Within PBE0-D3(BJ), gaseous Ge(SiH3)4 is found to have a Ge-Si distance (centre to ligand) of 2.371 Å, an intrinsic atomic orbital charge on the central Ge of -0.20 e and a Bader charge on the central Ge of -0.66 e.